First-principles data

| Compound | Symmetry | Theory | Lowest zone-center optical phonon frequency (negative if imaginary) [cm⁻¹] |
|---|---|---|---|
| Ge6S5Se | #12 | DFT (PBEsol) | -91.12 |